Computed values

We ran rVV10 on RbO$_{8}$ (#2) and found that its lattice constant a is 5.201 Å, its lattice constant b is 5.279 Å and its lattice constant c is 5.454 Å. We ran HSE06 on a H atom occupying an O lattice site (4-fold site) in HP-clinoenstatite MgSiO$_{3}$ (1 in 24) and found that its lattice constant a is 9.552 Å, its lattice constant b is 8.851 Å, its lattice constant c is 5.005 Å and its change in volume per atom is 1.152 %. When TaWSSe3 (P-3m1) is calculated with r2SCAN+D3(BJ), the lattice constant a is 3.339 Å and the lattice constant c is 25.69 Å. When K2UO4 (I4/mmm) is calculated with HSE06, the lattice constant a is 4.345 Å, the lattice constant c is 13.17 Å, the density is 5.079 g/cm³, the mean distance to the nearest neighbour is 2.209 Å and the shortest distance between two atoms is 1.895 Å. In experiments on it, a = 4.332, c = 13.138 Å (K2NiF4 type). When Zr3Nb3C2N4 (P4mm) is calculated with r2SCAN, the lattice constant a is 3.196 Å and the lattice constant c is 13.63 Å. When Ag substituting for Pd (5-fold site) in Ba2PtPd3Ga4 (C222) (1 in 9) is calculated with PBEsol, the lattice constant a is 6.324 Å, the lattice constant b is 6.333 Å, the lattice constant c is 10.36 Å, the mean distance from the doped site to its 5 nearest neighbours is 2.724 Å and the change in volume per atom is 0.967 %. When a Cd atom occupying an Ag lattice site (next to 6 Ag, 3 Co and 3 Ni) in Co$_{5}$Ni$_{3}$Ag$_{2}$ (#156) (25% Cd) is calculated with PBEsol, the lattice constant a is 2.570 Å, the lattice constant c is 20.78 Å, the mean distance from the doped site to its 12 nearest neighbours is 2.672 Å and the change in volume per atom is 0.797 %. We ran r2SCAN on an Y atom occupying a Hf lattice site in K$_{2}$PbHfSe$_{4}$ (#10) (1 in 4) and found that its lattice constant a is 7.410 Å, its lattice constant b is 4.154 Å, its lattice constant c is 7.922 Å, its mean distance from the doped site to its 6 nearest neighbours is 2.906 Å and its change in volume per atom is 0.831 %.